Calculated properties

substrate-free graphene, one impact of a neutral 50 eV Ar atom, impact at 55° to the surface normal on a slab at 0 K, incoming line at perpendicular distances of 1.92 and 1.27 Å from two uppermost C atoms
functional: r2SCAN molecular dynamics
remark: not checked against measurements; one trajectory, not a mean
kinetic energy of the reflected Ar: 24.50 eV
share of its energy that the reflected Ar keeps: 49.0 %
exit angle of the reflected Ar (from the normal): 57 degrees
scattering angle of the reflected Ar (from its incident direction): 68 degrees

reorganized amorphous Si3N4 network with fluorine and NH present, one impact of a neutral 50 eV Ar atom, incident at 75° from the normal, on a line that passes 1.95 Å from F 0.4 Å below the top and 1.99 Å from H 0.7 Å above the top, slab at 0 K
functional: r2SCAN molecular dynamics
remark: not checked against measurements; one trajectory, not a mean; a learned potential made the glass
kinetic energy of the reflected Ar: 40.84 eV
share of its energy that the reflected Ar keeps: 81.7 %
exit angle of the reflected Ar (from the normal): 81 degrees
scattering angle of the reflected Ar (from its incident direction): 26 degrees